We ran r2SCAN meta-GGA on TiTaO4 (space group I-4m2) ((001) in-plane biaxial strain of +1.6%, no out-of-plane cell relaxation) and found that its mean nearest-neighbour distance is 2.005 Å, its minimum first-shell coordination distance d_min of Ta is 1.979 Å and its distance from Ta to its farthest first-shell neighbor is 2.023 Å.
We ran r2SCAN meta-GGA on Sr6AsP2At3 (space group C2/m) (+2% [100] uniaxial strain, lateral dimensions fixed) and found that its mean nearest-neighbour distance is 3.202 Å, its minimum first-shell coordination distance d_min of P is 3.045 Å and its distance from P to its farthest first-shell neighbor is 3.087 Å.